[r2SCAN+rVV10] WPSb (010) surface in Cmc21, 18.1 Å thick layer (remark: doubtful: it includes the strain energy of another functional's geometry): surface energy = 1.26 J/m2